DFT results

According to DFT-PBEsol, a (11-20) film of LiCeCu2P2 (about 8 Å thick, with Lu for the outermost Ce) (remark: doubtful) has a density of states within about 0.2 eV of the Fermi level of 0.766 states/eV per atom.
According to DFT-r2SCAN, an Ag-on-Mg substitution in MgIrZn2 intermetallic (space group I-4m2) (site fraction 1/9) has a density of states within about 0.4 eV of the Fermi level of 0.355 states/eV per atom.
According to OFR2, a Li-on-Zn substitution in lanthanum zinc silicide (LaZnSi) (space group P-6m2) (site fraction 1/8) (remark: doubtful: it includes the strain energy of another functional's geometry) has a substitution energy of 0.68 eV.
At the r²SCAN+SOC level, a Re-on-Ti substitution in L12 Rh3Ti (site fraction 1/8) shows a substitution energy of 1.74 eV.